Simulation summary

Compound	Functional	Remark	Result
TaF₃(NCO) + F channel of gas-phase TaF₄(NCO) dissociation	B2GP-PLYP-D3(BJ)//ωB97X-D3(BJ)	not checked against measurements	bond dissociation energy at 0 K 5.97 eV
gas-phase dissociative electron attachment e⁻ + B(SMe)3 → B(SMe)2 + SMe⁻	B2GP-PLYP-D3(BJ)//ωB97X-D3(BJ)	not checked against measurements	thermochemical threshold energy at 0 K 2.46 eV